Within hybrid DFT (HSE06), Sr3GeO5 (space group P-43m) is found to have a theoretical bandgap energy of 3.86 eV.
Within GW (G0W0@r²SCAN), Sc2InAl2N5 (space group R3m) is found to have a theoretical bandgap energy of 2.00 eV.
BaPtSeO6 (space group P312) (at the lattice parameters of BaPtTeO6) was studied in DFT (r2SCAN), where its theoretical bandgap energy equals 2.08 eV.
BaAlAu2Zn (space group I-4m2) was studied in optB86b-vdW, where its theoretical bandgap energy equals 0.00 eV.